DFT results

Formula; Symmetry; Case; Theory; Remark; Result
orthorhombic GaAgO₂; #33; -; DFT (r2SCAN); -; "electron density-of-states effective mass 0.25 mₑ; electron effective mass in the lightest direction 0.21 mₑ; electron effective mass in the heaviest direction 0.30 mₑ; CB to CB+1 separation ΔE at the CBM k-point 4.13 eV; hole density-of-states effective mass 19.71 mₑ; lowest hole effective mass in any crystal direction 4.36 mₑ"
Li2SnO2; P21/m; -; r2SCAN+rVV10; without LO-TO splitting; highest optical phonon frequency at Γ 799 cm-1
tetragonal CoSi₃P₄; #121; -; a learned potential, quasi-harmonic to first order, on a structure that the potential relaxed and DFT didn't; -; "average linear thermal expansion coefficient at 300 K (machine-learning potential) 4.2 ppm/K; mean αL (ML potential, 300–1000 K) 5.4 ppm/K; mean Grüneisen constant at 300 K using a machine-learned force field 0.71; thermal pressure coefficient at 300 K from a machine-learning potential 1.39 MPa/K; a-axis CTE at 300 K (MLIP) 6.9 ppm/K; linear thermal expansion coefficient along the b axis at 300 K from a machine-learned potential 6.9 ppm/K"
orthorhombic BaTeO₃; #62; -; DFT (r2SCAN); -; net magnetic moment μ 0.00 μB/atom
hexagonal Ni₂Mg₃Ca; #191; -; DFT (PBEsol); -; "density 3.34 g/cm^3; Fermi-level density of states 0.52 per eV per atom"
orthorhombic ZnBePt; #63; -; DFT (r2SCAN); -; net magnetic moment μ 0.00 μB/atom
Ba2HfSi2O8; P4bm; -; DFT (r2SCAN); -; net magnetic moment μ 0.00 μB/atom
LiRhSeS; P-3m1; temperature: 300, bands: hse06, carriers: holes, doping: 19; phonons at Γ and the response to a field (r2SCAN); -; "εs (AMSET input) 18.3; ħω_po 38 meV"